Calculated properties

Formula, Symmetry, Method, Volume per atom [Å3/atom]
RbZnBi, P4/nmm, PET-MAD-S 1.6 (machine-learned potential), 33.1
La6MoO12, R-3, PBEsol, 15.6
MgZn6Se5Te2, R3m, PET-OMAD-S (machine-learned potential), 24.5
Ba4SnCl10, I4/m, PBEsol, 30.4